Computed values

PET-OMAD-S (machine-learned potential) run on cubic BiIn4Sb3Sn4 [P-43m] finished: formation energy = 0.1 eV per atom
HISS run on monoclinic In2Li2Se3Te [C2] finished: calculated E_g = 2.7 eV
SevenNet-l3i5 (machine-learned potential) run on CoNiGeSi3 [R3m] finished: average volume per atom = 14 Å³ per atom
r²SCAN+D3(BJ) run on monoclinic HfPt2Se8Sn [P2/m] finished: average volume per atom = 24 Å³ per atom
DFT (PBEsol) run on tetragonal HfN2OTi [I4mm] finished: lowest zone-center optical phonon frequency (negative if imaginary) = 174.4 cm^-1, orientationally averaged electronic relative permittivity ε_r,∞ = 7.435, isotropically averaged refractive index n(λ → ∞) = 2.727
HSE03 run on Zr3PdAu5Al3 [Imm2] (remark: doubtful: the cell and its end members may not have kept one structure) finished: energy relative to the composition-weighted average of ZrAu2Al and ZrPd2Al in their Fm-3m forms = -14.94 meV per atom
DFT (PBEsol) run on cubic AlMnNiW [F-43m] finished: average volume per atom = 12 Å³ per atom
r2SCAN meta-GGA run on Ca3Sc2O7 [I4/mmm] finished: formation energy = -2.9 eV per atom
LDA+SOC run on hexagonal PdSbSr [P-6m2], uniaxial [1-100] strain of +3% finished: density of electronic states g(E) within roughly 0.2 eV on either side of the Fermi level = 0.541 states/eV per atom, mean Fermi velocity ⟨v_F⟩ = 5.482 10⁵ m/s
optB88-vdW run on monoclinic Ag3Ga2InTe6 [C2] finished: average volume per atom = 33 Å³ per atom
BLYP run on cubic HfIrMgZn [F-43m], using the MgTiIrZn cell parameters finished: density of electronic states g(E) within roughly 0.2 eV on either side of the Fermi level = 0.540 states/eV per atom, mean Fermi velocity ⟨v_F⟩ = 4.952 10⁵ m/s
r2SCAN meta-GGA run on trigonal Al2N3Sc [P3m1], under 12 GPa pressure finished: lowest zone-center optical phonon frequency (negative if imaginary) = 109.3 cm^-1